Computed values

cyclo[C(CH3)(O)CHCHCHCH](ads) on Ru(0001) by rev-vdW-DF2 (remark: this method missed its lab check) -> formation energy taking CH4(g), H2O(g) and H2(g) as reference states 4.79 eV
Al(CH3)I on Mo(111) by optB88-vdW//rev-vdW-DF2 (remark: the same calculation in rev-vdW-DF2 missed its lab check; some starts fell apart, so it may be short-lived) -> ΔE_form (ref. Al(s), CH4(g), HI(g), H2(g)) -3.29 eV
F on O's site in amorphous InGaZnO4, at an O site originally bonded to Ga at 1.85 Å, Zn at 2.05 Å, In at 2.16 Å, In at 2.55 Å, Fermi level at the conduction band minimum, against ½F2 and ½O2 by HSE06 (relaxed in HSE06) (remark: a learned potential made the glass; not checked against measurements; one site in one model) -> formation energy in charge state +1 -0.79 eV, formation energy in charge state -1 0.51 eV